## Ti4C3N [R-3m, No. 166]
the RPA on formation and cohesion (on r2SCAN's orbitals) results
cohesive energy by the RPA: 6.71 eV per atom

## C15 ZrZn2
the RPA on formation and cohesion (on r2SCAN's orbitals) results
cohesive energy by the RPA: 3.00 eV per atom

## LiPdBe4 [F-43m, No. 216]
the RPA on formation and cohesion (on r2SCAN's orbitals) results
cohesive energy by the RPA: 3.25 eV per atom
formation energy by the RPA: -0.291 eV per atom

## Fe2MnAl [I4/mmm, No. 139]
the RPA on formation and cohesion (on r2SCAN's orbitals) results
cohesive energy by the RPA: 3.63 eV per atom

## Ti6O2N [P-31m, No. 162]
the RPA on formation and cohesion (on r2SCAN's orbitals) results
cohesive energy by the RPA: 5.83 eV per atom

## RaBiO2Cl [Cmcm]
the RPA on formation and cohesion (on r2SCAN's orbitals) results
cohesive energy by the RPA: 4.18 eV per atom
formation energy by the RPA: -2.188 eV per atom

## MnP-type RuAs
the RPA on formation and cohesion (on r2SCAN's orbitals) results
cohesive energy by the RPA: 5.00 eV per atom

## hexagonal TaSi2
the RPA on formation and cohesion (on r2SCAN's orbitals) results
cohesive energy by the RPA: 6.10 eV per atom
formation energy by the RPA: -0.44 eV per atom
expt.: formation enthalpy = -28.5 kcal/mol (hexagonal, 298 K)

## ZrSbSe [Immm, No. 71]
the RPA on formation and cohesion (on r2SCAN's orbitals) results
cohesive energy by the RPA: 4.76 eV per atom

## ZrTi2H4 [I4_1/a, No. 88]
the RPA on formation and cohesion (on r2SCAN's orbitals) results
cohesive energy by the RPA: 3.91 eV per atom

## Y2AsS [R-3m, No. 166]
the RPA on formation and cohesion (on r2SCAN's orbitals) results
cohesive energy by the RPA: 5.55 eV per atom

## Sc3CS2 [Immm]
the RPA on formation and cohesion (on r2SCAN's orbitals) results
cohesive energy by the RPA: 5.77 eV per atom
formation energy by the RPA: -1.71 eV per atom